Formula, Space group, System, Theory, Result
orthorhombic Pt5Ag3, Cmmm, "Ag-site Li (next to 2 Ag and 10 Pt), 8.33% Li substitution", DFT-HSE06, DOS near E_F (about ±0.4 eV) 0.576 states/eV per atom
L12 AuCu3, Pm-3m, "Au-site Cr, sublattice concentration 1/8", DFT-PBEsol, DOS near E_F (about ±0.4 eV) 0.316 states/eV per atom; DOS spin polarization near E_F -1.40 %; maximum local spin moment 3.110 μB